Calculated properties

crystal, space group, method, result
WGe2 (tungsten digermanide), No. 62, DFT (r2SCAN), imaginary part of the dielectric constant due to interband transitions at 3 eV 19; imaginary part of the dielectric constant due to interband transitions at 5 eV 24
MnCa3O4, No. 65, r2SCAN+U, separation of the two highest valence bands in the VBM spin channel 0.00 eV
PtY2GeSi, No. 12, DFT (r2SCAN), product of resistivity and electron mean free path along the least favourable axis 32.3 ×10⁻¹⁶ Ω m²; spin polarization P of the electric current 16 %
Mn4YLaSi4, No. 123, DFT (r2SCAN), average Bader volume of La 21.1 Å³; average Bader volume of Y 15.6 Å³; average Bader volume of Mn 14.0 Å³; average Bader volume of Si 21.0 Å³
Ga4Ni2CoSc, No. 166, DFT (r2SCAN), "CIELAB lightness L* 75; a* value 1; CIE 1976 b* coordinate 3; CIE 1976 a,b chroma 3"
WZn2AgO6, No. 1, DFT (r2SCAN), calculated volume deformation potential of the minimum direct band gap -0.25 eV; fractional change in magnetic moment per fractional change in volume 0.47; bulk modulus of elasticity 68.5 GPa
YbSiN2, No. 14, hybrid DFT (HSE06), calculated band-gap energy 2.8 eV
CuCsSbSe3, No. 11, r2SCAN+rVV10, average net Bader charge per Cs atom 0.79 e; average net Bader charge per Cu atom 0.41 e; average net Bader charge per Sb atom 1.12 e; average net Bader charge per Se atom -0.77 e
V2Sc2C3, No. 12, DFT (r2SCAN), imaginary part of the dielectric constant due to interband transitions at 3 eV 11; imaginary part of the dielectric constant due to interband transitions at 5 eV 10
Cs2Na2CeS4, C2/m, r2SCAN+rVV10, conduction-band density-of-states effective mass 31 m₀; effective conduction band density of states (300 K) 4.3e+21 cm⁻³; gap to the next-higher conduction band 0.01 eV; effective mass (holes) 2.4 m₀; mdh* 2.3 m₀; valence-band effective DOS at 300 K 8.8e+19 cm⁻³
BiAu2BaSb, No. 11, r2SCAN+rVV10, average net Bader charge per Ba atom 1.33 e; average net Bader charge per Au atom -0.74 e; average net Bader charge per Bi atom 0.10 e; average net Bader charge per Sb atom 0.05 e
Bi2YO4Te, No. 123, DFT (r2SCAN), shortest Bi–O bond length 2.22 angstrom; shortest Y–O bond length 2.37 angstrom; shortest Bi–Te bond length 3.76 angstrom
Mo3VTa4, No. 47, DFT (r2SCAN), Fermi-level density of states 0.78 per eV per atom
RbPdS2O8, No. 2, hybrid DFT (HSE06), calculated minimum direct energy gap 1.22 eV
PtIr3La6, No. 11, DFT (r2SCAN), lanthanum 5d occupation number per atom 2.1; mean energy of the filled lanthanum 5d states measured from the Fermi level -2.39 eV; lanthanum 4f occupation number per atom 0.2; mean energy of the filled lanthanum 4f states measured from the Fermi level -2.34 eV; iridium 5d occupation number per atom 8.0; mean energy of the filled iridium 5d states measured from the Fermi level -2.67 eV
Sr2FeMoO6 (strontium iron molybdenum oxide), No. 14, r2SCAN+U, main component Vzz of the EFG tensor at Mo 5.67 ×10²¹ V/m²; EFG asymmetry parameter η at the Mo site 0.33; Mo quadrupolar coupling constant CQ (absolute value) 3.02 MHz; highest-frequency Mo NQR line 0.888 MHz